Computed values

Ni2AuIn4 (R-3m)
functional: SevenNet-0 (machine-learned potential)
bulk elastic modulus: 81 GPa

Ti5Mo4Ni (P4/mmm)
functional: EAM (force field)
bulk elastic modulus: 161 GPa

Ta7Au6 (R-3m)
functional: PET-OMAD-S (machine-learned potential)
bulk elastic modulus: 214 GPa

SnNi3S4 (P-43m)
functional: GAM
bulk elastic modulus: 34 GPa

CoGe4 (P3_121), cell parameters taken from RuGe4
functional: DFT (r2SCAN)
bulk elastic modulus: 67 GPa

Ru2Cu7 (Immm)
functional: MACE-MPA-0 (machine-learned potential)
bulk elastic modulus: 151 GPa

MoRu5Si4 (P4/mmm)
functional: DFT (PBEsol)
bulk elastic modulus: 284 GPa

HgCdTe2 (P6_3mc)
functional: DFT (r2SCAN)
bulk elastic modulus: 40 GPa

TaAlN (P4/nmm)
functional: DFT (r2SCAN)
bulk elastic modulus: 158 GPa

AuCd2InS4 (I-42m)
functional: DFT (PBEsol)
bulk elastic modulus: 66 GPa

La2Rh4FeSb3 (P-4m2)
functional: DFT (r2SCAN)
bulk elastic modulus: 123 GPa

HgBiP (R3m)
functional: DFT (PBEsol)
bulk elastic modulus: 27 GPa

NaBaCdBi (P4/nmm)
functional: DFT (PBEsol)
bulk elastic modulus: 25 GPa

WRu8 (I4/mmm)
functional: GFN1-xTB (tight binding)
bulk elastic modulus: 219 GPa

RbIF6 (R-3m)
functional: PET-MAD-S 1.6 (machine-learned potential)
bulk elastic modulus: 14 GPa

CuAl3P2Se2 (P-4m2)
functional: vdW-DF-cx
bulk elastic modulus: 76 GPa

Mg3WPt12 (P4/mmm)
functional: EAM (force field)
bulk elastic modulus: 200 GPa

Co4Cu5Ni (P2/m)
functional: EAM (force field)
bulk elastic modulus: 146 GPa

Hf2Zr3N4 (P-3m1)
functional: SevenNet-l3i5 (machine-learned potential)
bulk elastic modulus: 218 GPa

FePt3Co12 (P4/mmm)
functional: MACE-MPA-0 (machine-learned potential)
bulk elastic modulus: 201 GPa

thallium(I) sulfide (Tl2S) (P-3m1), cell parameters taken from Tl2Se
functional: DFT (PBEsol)
bulk elastic modulus: 16 GPa

Nb5Mo3 (P4/mmm)
functional: PET-OMat-S (machine-learned potential)
bulk elastic modulus: 198 GPa

MnFe2 (Cmcm)
functional: DFT (r2SCAN)
bulk elastic modulus: 322 GPa

Zr4AsSe5 (C2/m)
functional: DFT (PBEsol)
bulk elastic modulus: 66 GPa